{"formula": "Al2AsSb", "sg": "P-4m2", "case": "at 3 GPa", "xc": "GGA-PBEsol", "volume strain ε_V [%]": -4.327}